First-principles data

Compound & Symmetry & Case & Theory & Remark & Result & expt. \\
\hline
BiAsSeTe2 & R3m & - & MS2 & doubtful: it includes the strain energy of another functional's geometry & formation energy from the elements -0.14 eV per atom & - \\
orthorhombic AgInSn & Amm2 & - & GGA-PBEsol & - & calculated density 8.425 g/cm3; avg. NN distance rNN 2.981 angstrom; lattice constant a 3.002 angstrom; b lattice parameter 3.472 angstrom; lattice parameter c 12.91 angstrom; average distance from the Ag site to its 12 nearest neighbors 3.070 angstrom & - \\
hexagonal AlGaIn2O6 & P-6m2 & - & mBJ & - & calculated electronic band gap 3.63 eV & - \\
TiMo2SnSe8 & C2/m & - & GGA-PBEsol & - & density of states within about 0.4 eV of the Fermi energy 0.493 states/eV per atom & - \\
monoclinic MoSi8Ti4W3 & Pm & +0.8% isotropic strain within the (010) plane & r²SCAN & - & lattice constant a 6.094 angstrom; b lattice parameter 3.887 angstrom; lattice parameter c 9.755 angstrom; calculated density 7.643 g/cm3; avg. NN distance rNN 2.498 angstrom; minimum distance from W to its nearest neighbors 2.495 angstrom & - \\
Nb2O5 & Pmmn & - & MACE-MPA-0 (machine-learned potential) & - & total energy with respect to the I4/mmm structure -137.2 meV atom⁻¹ & - \\
InAuSb2 & P-4m2 & - & PET-MAD-S 1.6 (machine-learned potential) & doubtful: it relaxed to a cell whose proportions differ from the given one's by over 8%; without LO-TO splitting & highest Γ-point phonon frequency 170 cm-1 & - \\
Sr4Mn2O7 & Cmce & - & PBE+U & - & calculated band gap on the k-point mesh, which may exceed the true gap (0 if below 0.1 eV) 2.20 eV & - \\
orthorhombic O4Sr2Zr & Pbam & -1% isotropic strain within the (010) plane & MACE-MPA-0+D3(BJ) (machine-learned potential) & - & strain-induced change in total energy 1.808 meV atom⁻¹; direction-averaged in-plane stress σip (positive for tension) -1.940 GPa & - \\
orthorhombic MnNbP & Pnma & -1% [010] uniaxial strain & MACE-MPA-0 (machine-learned potential) & - & strain-induced change in total energy 0.417 meV atom⁻¹; uniaxial stress (tension positive) -1.026 GPa & - \\
rhombohedral CGeSi2 & R3m & +3% [0001] uniaxial strain & GFN1-xTB (tight binding) & - & electronic density of states at the Fermi level N(EF) 0.156 states/eV per atom; average electron speed at the Fermi level 4.142 10⁵ m/s; strain-induced change in total energy 9.925 meV atom⁻¹; uniaxial stress (tension positive) 6.289 GPa & - \\
trigonal AlGa2InO6 & P-3m1 & -0.5% isotropic strain within the (0001) plane & GGA-PBEsol & - & out-of-plane strain ε⊥ for the (0001) orientation 0.402 % & - \\
hexagonal AsCsO2 & P6_3/mmc & - & GGA-PBEsol & - & calculated density 6.054 g/cm3; avg. NN distance rNN 2.420 angstrom; lattice constant a 3.405 angstrom; lattice parameter c 13.10 angstrom; average distance from the As site to its 6 nearest neighbors 2.245 angstrom & - \\
rhombohedral O3Rh2 & R-3c & +3% (0001) biaxial strain, out-of-plane dimension fixed & HSE & - & calculated electronic band gap 2.25 eV & unstrained O3Rh2 (corundum, R-3c): optical gap = 1.22 eV (298 K, indirect, reflectance) \\
tetragonal BaO6SrTi2 & P4/mmm & -2.4% [110] uniaxial strain & GGA-PBEsol & doubtful & hole effective mass mh* harmonically averaged over directions 1.128 mₑ & - \\
wurtzite AlN & P63mc & on the lattice of GaN & PBEsol+D3 & - & calculated smallest valence-to-conduction band gap at the same k-point 3.442 eV & unstrained AlN (wurtzite, P63mc): band gap = 6.23 eV \\